{"formula": "HgPt3Al8", "sg": "No. 221", "xc": "DFT-r2SCAN", "remark": "doubtful", "density of states within about 0.4 eV of the Fermi level [states/eV per atom]": 0.386}
{"formula": "modified-fluorite RuO2", "xc": "vdW-DF", "density of states within about 0.4 eV of the Fermi level [states/eV per atom]": 0.638}
{"formula": "Ta4AlSi", "sg": "I422", "xc": "r2SCAN-L", "density of states within about 0.4 eV of the Fermi level [states/eV per atom]": 0.600}
{"formula": "Ga4PN3", "sg": "No. 221", "xc": "DFT-HSE06", "density of states within about 0.4 eV of the Fermi level [states/eV per atom]": 0.220, "highest zone-centre vibration of the computed cell [cm⁻¹]": 496.4}